First-principles data

Within HSE06, ZnCuP₂O₇ [C2/c, #15] is found to have a mean distance from Zn to its 4 nearest neighbours of 2.019 Å.

Within HSE06, HfZnMgO₄ [Cm, #8] is found to have a mean distance from Zn to its 4 nearest neighbours of 1.987 Å and a mean distance from Mg to its 4 nearest neighbours of 1.968 Å.